monoclinic HfO2 (space group P21/c), Ca on Hf's site next to a vacancy of O, on the O site with 3 Hf neighbours at a mean 2.08 Å, net spin 0 μB at charge +2 and 1 μB at charge +1, in a metastable form at charge +1
functional: hybrid DFT (HSE06)
remark: one charge is never the lowest (negative U); such values missed their lab check
full width at half maximum of the emission band at 0 K for electron capture at charge +2: 0.47 eV